DFT (r2SCAN) gives La₂Rh₄NiPtB₂ in No. 139 a ΔH<sub>f</sub> of -0.71 eV atom⁻¹.
hybrid DFT (HSE06) gives Ag2SrSnCl6 in R3 a ΔH<sub>f</sub> of -1.33 eV atom⁻¹.
vdW-DF3-opt2 gives Ca6AgAuIn4 in I4/mmm (remark: doubtful: it includes the strain energy of another functional's geometry) a ΔH<sub>f</sub> of -0.54 eV atom⁻¹.
HSEsol predicts that LaCu<sub>2</sub>Sn<sub>3</sub> in P6/mmm has a lowest optical phonon frequency at Γ (imaginary shown as negative) of -35.80 cm⁻¹.